Computed values

formula & space group & method & remark & net magnetic moment μ [μB/atom] \\
\hline
GdZnAl & P6₃/mmc, hexagonal & r²SCAN+rVV10 & - & 2.5 \\
GdYO₂ & P6₃/mmc, hexagonal & BEEF-vdW & - & 0.0 \\
Y₈C₃O₂ & C2/m, monoclinic & r2SCAN & - & 0.0 \\
Pd₄InAs & Pnma, orthorhombic & r2SCAN & - & 0.0 \\
Sc₃B₄ & Immm, orthorhombic & r²SCAN+rVV10 & - & 0.1 \\
α-CuInSe₂ & - & HSE06+D3 & - & 0.0 \\
La24HfTi11O60 & Pm & r2SCAN & - & 0.0 \\
CdSb₂ & I4₁22, tetragonal & r²SCAN+rVV10 & - & 0.0 \\
In₂Bi & P6₃/mmc, hexagonal & PBEsol & - & 0.0 \\
La₂PdGe & P2₁/m, monoclinic & r2SCAN & - & 0.0 \\
Sc₆As₂S & P6̄2m, hexagonal & r2SCAN & the magnetic order is undecided & 0.0 \\
HfZr₃C₂ & P3̄m1, trigonal & r2SCAN & - & 0.0 \\
Sr₂Pd₂In & C2/c, monoclinic & r2SCAN & - & 0.0 \\
BaCa₂Au₄ & Immm, orthorhombic & r²SCAN+rVV10 & - & 0.0 \\
Sc₅Te₄ & I4/m, tetragonal & r2SCAN & the magnetic order is undecided & 0.5 \\
Zr₃GeTe₃ & R3m, rhombohedral & r²SCAN+rVV10 & - & 0.0 \\
Y₃Rh₂Cd₃ & P6̄2m, hexagonal & r2SCAN & - & 0.0 \\
SrIrIn₄ & Pmma, orthorhombic & r²SCAN+rVV10 & - & 0.0 \\
cubic Laves phase SrAl₂ & - & r2SCAN & - & 0.0 \\
SrCu₂O₂ & I4₁/amd, tetragonal & r²SCANh & - & 0.0 \\
1T-ZrS₂ & - & r²SCAN+D4 & - & 0.0 \\
RbNaTe₅ & Cm, monoclinic & r2SCAN & - & 0.0 \\
PtCdAl2 & Cmcm & r2SCAN & - & 0.0 \\
Pd₂Cu₂H & P4/mmm, tetragonal & r2SCAN & - & 0.0 \\
Ga₂Te₃ & Cc, monoclinic & r²SCAN+rVV10 & - & 0.0 \\
Sr₂₄Nb₁₅SbO₆₄ & R3m, rhombohedral & r2SCAN & - & 0.0 \\
Cu₁₆Cd₇PdO₃₂ & I4̄, tetragonal & r²SCANh & - & 0.0 \\
Y8Sc18AlN27 & P3m1 & r²SCANh & - & 0.0 \\
CaSb₂Se₂F₄ & I4/mmm, tetragonal & r2SCAN & - & 0.0 \\
wurtzite InP & P63mc & HSE06+D3 & - & 0.0 \\
Na₄BaGe₂Si₁₀B₂O₃₀ & P1̄, triclinic & r2SCAN & - & 0.0 \\
FeSn2 & I4/mcm & r2SCAN & - & 0.0 \\